Y6As2SbBi3 [C2/m], at 1 GPa / DFT (PBEsol) / cell volume per atom 27 A^3/atom
trigonal magnesium aluminum selenide (Mg2Al2Se5) [P-3m1] / HSE06+D3 / cell volume per atom 23 A^3/atom
cubic lithium barium tantalum oxide (LiBa4Ta3O12) [Im-3m] / DFT (PBEsol) / effective mass of electrons 0.72 mₑ
monoclinic intermetallic AgCu4NiAl2 [Pm], fixed AgCu4NiSn2 cell / DFT (PBEsol) / electronic density of states near the Fermi level (within about 0.2 eV) 0.410 states/eV per atom
MgHCl [P63/mmc], +1.5% biaxial strain in the (11-20) plane / PET-OMat-S (machine-learned potential) / cell volume per atom 20 A^3/atom
Bi2SeO6 [Ccce] / DFT (PBEsol) / cell volume per atom 14 A^3/atom
TeAsBr [P3m1] / rev-vdW-DF2 / elastic modulus C13 15.62 GPa / elastic modulus C33 33.92 GPa / elastic modulus C44 14.41 GPa / νH 0.247
orthorhombic Cs3NbSe2Te2 [Fmm2] / r2SCAN meta-GGA / harmonic average of the effective mass of holes over crystal directions 1.401 mₑ
orthorhombic intermetallic Ti4CoCu3 [Pmm2] / r2SCAN meta-GGA / cell volume per atom 14 A^3/atom
monoclinic intermetallic Na6ZnSn2 [C2/m] / r2SCAN meta-GGA / enthalpy of formation -0.2 eV per atom
rhombohedral cobalt titanium chloride (CoTiCl6) [R-3] / SevenNet-l3i5 (machine-learned potential) / K0 18 GPa
orthorhombic Sb2S2Se [Immm] / DFT (PBEsol) / cell volume per atom 26 A^3/atom
monoclinic Na2Al2SeS3 [C2] / r2SCAN meta-GGA / effective mass of electrons 0.29 mₑ
triclinic C12H10CuN12 [P-1], +1.5% (001) biaxial strain, out-of-plane dimension fixed / rVV10 / magnetization M 0.0 μB per atom
tetragonal intermetallic Ta2Mo3 [I4/mmm] / EAM (force field) / G_Hill 94.96 GPa / aggregate Young's modulus Y (VRH) 250.2 GPa / elastic modulus C11 339.1 GPa / elastic modulus C12 172.5 GPa / elastic modulus C13 170.8 GPa / elastic modulus C33 349.7 GPa
tetragonal intermetallic Ti4NbMoNi2 [P4/mmm] / DFT (PBEsol) / electronic density of states near the Fermi level (within about 0.2 eV) 0.969 states/eV per atom / G_Hill 53.95 GPa / aggregate Young's modulus Y (VRH) 145.9 GPa / elastic modulus C11 257.3 GPa / elastic modulus C12 131.7 GPa / elastic modulus C13 113.2 GPa